Hf4MoIn3 (space group P4/mmm) / r²SCAN / average interband ε₂ between 800 and 2500 nm 31
monoclinic Pd5Pt2In2 (space group C2/m, no. 12) / r²SCAN / average interband ε₂ between 800 and 2500 nm 35
orthorhombic Sr2Au2Sn3 (space group Cmcm, no. 63) / r²SCAN / average interband ε₂ between 800 and 2500 nm 20
tetragonal Co2NiAl (space group I-4m2, no. 119) / r²SCAN / average interband ε₂ between 800 and 2500 nm 15
Zr10Sn3Sb3 (space group P-62m) / r²SCAN / average interband ε₂ between 800 and 2500 nm 32
orthorhombic Hf3Cu4Ge4 (space group Immm, no. 71) / r²SCAN / average interband ε₂ between 800 and 2500 nm 26
Hf11Ga10 (space group I4/mmm) / r²SCAN / average interband ε₂ between 800 and 2500 nm 38
orthorhombic VMo3Cr4 (space group Pmmm, no. 47) / r²SCAN / average interband ε₂ between 800 and 2500 nm 28
ZrPdCuAl (space group P-6m2) / r²SCAN / average interband ε₂ between 800 and 2500 nm 28
CaAu2Al4Si (space group P4/nmm) / r²SCAN / average interband ε₂ between 800 and 2500 nm 32
rhombohedral SrZn3Sb3 (space group R-3, no. 148) / r2SCAN+rVV10 / average interband ε₂ between 800 and 2500 nm 12
tetragonal La2Ni3As4 (space group P-4m2, no. 115) / r²SCAN / average interband ε₂ between 800 and 2500 nm 24
monoclinic SrRh2Sb2 (space group C2/m, no. 12) / r²SCAN / average interband ε₂ between 800 and 2500 nm 18
orthorhombic BeZrTe (space group Cmmm, no. 65) / r2SCAN+rVV10 / average interband ε₂ between 800 and 2500 nm 8.5
tetragonal MgNi2IrB (space group P4/mmm, no. 123) / r²SCAN / average interband ε₂ between 800 and 2500 nm 44
tetragonal MgRh2Sb (space group P4/mmm, no. 123) / r²SCAN / average interband ε₂ between 800 and 2500 nm 19
triclinic Ni2RuSe4 (space group P-1, no. 2) / r²SCAN / average interband ε₂ between 800 and 2500 nm 31
orthorhombic BaSrAuSi3 (space group Fmmm, no. 69) / r²SCAN / average interband ε₂ between 800 and 2500 nm 14
monoclinic HfCuZn11 (space group C2/m, no. 12) / r²SCAN / average interband ε₂ between 800 and 2500 nm 43
monoclinic Nb3InSn (space group P21/m, no. 11) / r²SCAN / average interband ε₂ between 800 and 2500 nm 34
tetragonal CaHfIr2Al (space group I-4m2, no. 119) / r²SCAN / average interband ε₂ between 800 and 2500 nm 26
La2Pd6Si (space group Immm) / r²SCAN / average interband ε₂ between 800 and 2500 nm 38
tetragonal La6Sn3O2 (space group I4/mmm, no. 139) / r²SCAN / average interband ε₂ between 800 and 2500 nm 17
tetragonal La2Pd2Pt5Sb (space group P4/mbm, no. 127) / r²SCAN / average interband ε₂ between 800 and 2500 nm 39